Simulation summary

r2SCAN gives Ga2 Ir1 Rh1 Y2 (Pmc2₁, No. 26) a shear modulus of 40.6 GPa, a Young modulus of 110 GPa, a Poisson coefficient of 0.35, a mass density of 8.93 g/cc, an incompressibility K of 121 GPa and a universal anisotropy factor A_U of 0.39.
r2SCAN gives La3Ni4P4 (Immm) a shear modulus of 70.3 GPa, a Young modulus of 177 GPa, a Poisson coefficient of 0.25, a mass density of 6.76 g/cc, an incompressibility K of 120 GPa and a universal anisotropy factor A_U of 0.16.
r2SCAN+rVV10 predicts that BaZrBi2 (R-3m) has a shear modulus of 26.4 GPa, a Young modulus of 67.3 GPa, a Poisson coefficient of 0.27, a mass density of 7.91 g/cc, an incompressibility K of 49.5 GPa and a universal anisotropy factor A_U of 2.6.
r2SCAN gives Ca2 Cu2 Mg3 (C2/m, No. 12) a shear modulus of 22.2 GPa, a Young modulus of 56.5 GPa, a Poisson coefficient of 0.27, a mass density of 2.92 g/cc, an incompressibility K of 41.2 GPa and a universal anisotropy factor A_U of 1.1.